Computed values

At the HSE06 level, Ga2Al2NP3 in Cm, monoclinic (under biaxial strain of +2% in the (100) plane) shows a unit-cell parameter a of 12.12 angstrom, a lattice constant b of 3.736 angstrom, a lattice parameter c of 6.497 angstrom, a ρ_calc of 3.451 g/cm³, an average distance from each atom to its closest neighbor of 2.166 angstrom and a minimum first-shell coordination distance d_min of Al of 1.954 angstrom.
At the r²SCAN level, PtCo3Ga4 in R3, rhombohedral (spin-restricted) shows a unit-cell parameter a of 6.619 angstrom, a lattice parameter c of 8.102 angstrom, a ρ_calc of 10.55 g/cm³ and an average distance from each atom to its closest neighbor of 2.403 angstrom.
According to HSE06, MgAg2GeTe4 in I-42m, tetragonal has a unit-cell parameter a of 6.331 angstrom, a lattice parameter c of 12.79 angstrom, a ρ_calc of 5.329 g/cm³ and an average distance from each atom to its closest neighbor of 2.682 angstrom.
According to PBEsol, BaCu2O3 in Cmmm, orthorhombic has a unit-cell parameter a of 3.965 angstrom, a lattice constant b of 11.52 angstrom, a lattice parameter c of 3.848 angstrom, a ρ_calc of 5.904 g/cm³ and an average distance from each atom to its closest neighbor of 2.022 angstrom.
In experiments on unstrained ZnSnP2 (I-42d), a = 5.651 Å. In experiments on unstrained ZnSnP2 (chalcopyrite, I-42d), the density is 4.527 g/cm³ (X-ray). According to HSE06, chalcopyrite ZnSnP2 in I-42d (+1% biaxial strain in the (110) plane) has a unit-cell parameter a of 5.679 angstrom, a lattice parameter c of 11.45 angstrom, a ρ_calc of 4.425 g/cm³, an average distance from each atom to its closest neighbor of 2.434 angstrom, a minimum first-shell coordination distance d_min of P of 2.405 angstrom and a longest P–neighbour distance in the first coordination sphere of 2.527 angstrom.
At the r2SCAN+D3(BJ) level, InBi4Se7 in P-3m1, trigonal (under biaxial strain of +1% in the (0001) plane) shows a unit-cell parameter a of 4.190 angstrom, a lattice parameter c of 22.53 angstrom, a ρ_calc of 7.286 g/cm³, an average distance from each atom to its closest neighbor of 2.882 angstrom, a minimum first-shell coordination distance d_min of Bi of 2.843 angstrom and a longest Bi–neighbour distance in the first coordination sphere of 3.130 angstrom.
According to r²SCAN, Ti5MoCo4 in P4/mmm (+2.25% biaxial strain in the (001) plane) has a unit-cell parameter a of 3.099 angstrom, a lattice parameter c of 14.45 angstrom, a ρ_calc of 6.829 g/cm³, an average distance from each atom to its closest neighbor of 2.604 angstrom, a minimum first-shell coordination distance d_min of Ti of 2.560 angstrom and a longest Ti–neighbour distance in the first coordination sphere of 3.099 angstrom.
According to r²SCAN, CaAg2Se4 in I41/a has a unit-cell parameter a of 7.481 angstrom, a lattice parameter c of 12.34 angstrom, a ρ_calc of 5.501 g/cm³, an average distance from each atom to its closest neighbor of 2.580 angstrom, a minimum first-shell coordination distance d_min of Ag of 2.501 angstrom and a longest Ag–neighbour distance in the first coordination sphere of 2.532 angstrom.